We ran derived from harmonic phonons (r2SCAN+U, with PBE+U's Born charges) on NiLi2F4 (I4/mmm) and found that its harmonic heat capacity per volume at 298 K by r2SCAN+U is 3.55 MJ/(m³·K). When layered CoLiO2 (R-3m) is calculated with r2SCAN+U, the harmonic heat capacity per volume at 298 K by r2SCAN+U is 3.62 MJ/(m³·K).